Simulation summary

gas-phase Cl-loss channel [PCl₂]⁺ → [PCl]⁺ + Cl | ωB97M-V//ωB97X-D3(BJ) (remark: not checked against measurements) | reaction energy for dissociation at 0 K: 3.93 eV
the gas-phase dissociation RhF2Cl⁻ → RhFCl⁻ + F | ωB97M-V//ωB97X-D3(BJ) (remark: not checked against measurements; a ground state's spin is unsure) | reaction energy for dissociation at 0 K: 3.65 eV
gas-phase dissociation ScEtCl2⁺ → ScEtCl + Cl⁺ | ωB97M-V//ωB97X-D3(BJ) (remark: not checked against measurements) | reaction energy for dissociation at 0 K: 9.87 eV
the gas-phase dissociation Ru(PF3)3⁻ → Ru(PF3)2 + PF3⁻ | ωB97M-V//ωB97X-D3(BJ) (remark: not checked against measurements; a ground state's spin is unsure) | reaction energy for dissociation at 0 K: 4.44 eV